Calculated properties

TaW (Cmmm), (100) surface, 6.4 Å film by DFT-PBEsol => work function 4.1 eV
zinc-blende carborundum, neutral missing C atom, 54-atom cell, Si-rich by PET-OMAD-S (machine-learned potential) => defect formation energy 2.8 eV